Simulation summary

| formula | method | remark | result |
|---|---|---|---|
| cyclo[C(CHC)CCCHCH] surface species on ruthenium (0001) | rev-vdW-DF2 | this method missed its lab check | formation energy (against CH4(g) and H2(g)) 7.39 eV |
| Mo(C6H6) adsorbed on Mo(111) | optB88-vdW//rev-vdW-DF2 | the same calculation in rev-vdW-DF2 missed its lab check | formation energy (against Mo(s), CH4(g) and H2(g)) 4.19 eV |